With transition-state theory on RPBE//r2SCAN+rVV10, we obtain for the reaction O-WF3(OH)2* + H2O → O-WF2(OH)3* + HF (co-reactant's ligand exchange; following O-H* + WF6 → O-WF5* + HF and then O-WF5* + H2O → O-WF4(OH)* + HF and then O-WF4(OH)* + H2O → O-WF3(OH)2* + HF; the grafted W is bonded to one O of the surface) on (101) surface of α-cristobalite SiO2 with 4.9 Q³ silanols per nm² (in-plane supercell area of 1.63 nm²) (remark: r2SCAN+rVV10 missed its lab check on barriers; a higher saddle may lie on the way) a log10 of the rate constant (s⁻¹) for reaction from the adsorbed state at 300 °C of 2.2 and a log10 of the rate constant (s⁻¹) for reaction from the adsorbed state at 400 °C of 3.7.